tetragonal YSi₂, substitutional Ce on the Y site, site fraction 1/10 by r2SCAN → lattice constant a 4.024 Å, lattice constant c 14.25 Å, mean distance from the doped site to its 12 nearest neighbours 3.098 Å, change in volume per atom 0.237 %
MgCrP₂O₇ (C2, no. 5), substitutional As on the P site, As doping level: 12.5% by GAM → net spin moment of the cell 16 μB, largest spin moment on one atom 3.779 μB
MnCl4 (P2/c), neutral Cl interstitial, 30-atom cell, Cl-rich by HSE06 (remark: doubtful: it includes the strain energy of another functional's geometry) → formation energy 0.54 eV
Zr₃Co₂PdAl₃ (P31m, no. 157), neutral Al-on-Zr antisite defect, 27-atom host supercell by LDA → density of states within about 0.4 eV of the Fermi level 0.635 states/eV per atom
MgY4Ga3 (P4/mmm), Cd substituting for Mg, 1 in 4 by OFR2 (remark: doubtful: it includes the strain energy of another functional's geometry) → substitution energy -0.53 eV
Pd6Ge2Sb (P31m), Al substituting for Sb, 1 in 6 by PET-OMat-S (machine-learned potential) → substitution energy -1.22 eV
Fr5HF4 (I4/m) by HSE12+SOC → mean electron effective mass 0.60 m_e
ZrS₂Br₂ (P1̄, no. 2), atomically thin sheet, number of layers: 2 by HISS → electron affinity 4.28 eV
YIrSi (Pnma, no. 62), (010) face, 8.4-Å-thick slab by HSEsol → computed band gap 0.00 eV; vs experimental value: bulk YIrSi (Pnma): band gap = 0 eV (a metal, no gap)
BaNiSn (P2₁3, no. 198), (001) face, 10.3-Å-thick slab by HSE06 (remark: doubtful: it includes the strain energy of another functional's geometry) → surface energy 0.79 J/m2
Sr₂Mg₆Sn₃ (P6̄2m, no. 189), (101̄0) face, 14.9-Å-thick slab by HSE06 (remark: doubtful: it includes the strain energy of another functional's geometry) → surface energy 0.61 J/m2
BaSrMgIn (F4̄3m, no. 216), (110) face, 8.8-Å-thick slab by PBEsol → surface energy 0.55 J/m2
HfZrW₂C₄ (C2/m, no. 12), (010) face, 6.3-Å-thick slab by HSE12s (remark: doubtful: it includes the strain energy of another functional's geometry) → surface energy 3.20 J/m2
Ru₂CoNi₂Al₃ (R3m, no. 160), (112̄0) face, 10.2-Å-thick slab by BLYP → density of states within about 0.2 eV of the Fermi level 0.900 states/eV per atom, spin polarisation near the Fermi level -37.64 %, largest spin moment on one atom 1.800 μB
ZnAs₂ (P4₃2₁2, no. 96), substitutional Al on the Zn site, site fraction 1/16 by SevenNet-0 (machine-learned potential) → substitution energy -0.24 eV
CrPO₅ (P4/n, no. 85), atomically thin sheet, number of layers: 2 by r2SCAN → net magnetic moment 0.14 μB/atom